Q: What does SCAN give for a neutral vacant Si site in orthorhombic GeSi (Imm2, #44) (under -1% of biaxial strain in the (001) plane ({100} on the underlying tetragonal axes), 32-atom cell, Si-rich) (remark: doubtful: it includes the strain energy of another functional's geometry)?
A: The formation enthalpy is 2.8 eV.

Task: estimate the DFT-LDA result for a neutral vacant S site (site 3 of 6) in trigonal HfS3SeZr (P3m1, #156) (36-atom cell, from the pure elements) (remark: doubtful: it includes the strain energy of another functional's geometry).
Answer: formation enthalpy 3.9 eV

Task: estimate the DFT (PBE) result for a neutral Ti-on-S antisite in TiS (P-6m2) (36-atom cell, Ti-rich) (remark: doubtful: it includes the strain energy of another functional's geometry).
Answer: formation enthalpy 3.0 eV

Q: What does r2SCAN meta-GGA give for the neutral Li interstitial in tetragonal GeSi2Sn (P-4m2, #115) (32-atom cell, from the pure elements) (remark: doubtful: it includes the strain energy of another functional's geometry)?
A: The formation enthalpy is 0.3 eV.

Q: What does DFT (PBE) give for a neutral Nb-on-Ta antisite defect in monoclinic C3NbTaTi (P2/m, #10) (24-atom cell, from the pure elements)?
A: The formation enthalpy is 0.2 eV.

Q: What does r2SCAN meta-GGA give for a neutral vacant La site (next to 2 Au, 8 Pt and 8 Si) in monoclinic AuLa2Pt3Si4 (C2, #5) (30-atom cell, from the pure elements) (remark: doubtful: it includes the strain energy of another functional's geometry)?
A: The formation enthalpy is 4.8 eV.

Task: estimate the r2SCAN meta-GGA result for a neutral Ru vacancy in FeSi-type RuSi (P213) (32-atom cell, Si-rich) (remark: doubtful: it includes the strain energy of another functional's geometry).
Answer: formation enthalpy 0.1 eV

Task: estimate the PET-MAD-S 1.6 (machine-learned potential) result for a neutral Ga-on-Cu antisite in BaCuGaP2 (I-4m2) (25-atom cell, from the pure elements).
Answer: formation enthalpy 0.9 eV

Q: What does DFT (PBE) give for a neutral Ta-on-Nb antisite defect in rhombohedral CNNbTa (R3m, #160) (28-atom cell, from the pure elements)?
A: The formation enthalpy is 0.1 eV.

Task: estimate the PET-MAD-S 1.6 (machine-learned potential) result for a neutral Ga vacancy in 2H-CuGaO2 (P63/mmc) (32-atom cell, from the pure elements).
Answer: formation enthalpy 7.6 eV

Q: What does DFT (PBEsol) give for a neutral Si-on-Ru antisite defect (site 1 of 4) in monoclinic NiRuSi (Pm, #6) (24-atom cell, from the pure elements)?
A: The formation enthalpy is 0.2 eV.

Q: What does r2SCAN meta-GGA give for a neutral vacant Zr site in zirconium carbosulfide MAX phase (32-atom cell, from the pure elements)?
A: The formation enthalpy is 4.5 eV.

Q: What does DFT (PBE) give for a neutral vacant Ni site (8-fold site) in CaCu5-type Ni5Y (36-atom cell, Ni-rich)?
A: The formation enthalpy is 1.7 eV.

Q: What does DFT (PBE) give for a neutral Al-on-Zn antisite in ZnAl2O4 spinel (Fd-3m) (28-atom cell, from the pure elements)?
A: The formation enthalpy is -0.4 eV.

Task: estimate the rev-vdW-DF2 result for a neutral S-on-Pt antisite defect (next to 3 S and 3 Se) in trigonal Pt2S2SeTe (P3m1, #156) (24-atom cell, from the pure elements).
Answer: formation enthalpy 1.8 eV

Task: estimate the DFT (PBE) result for a neutral Sb vacancy in Ag3Sb (Pmmn) (32-atom cell, Ag-rich).
Answer: formation enthalpy 0.8 eV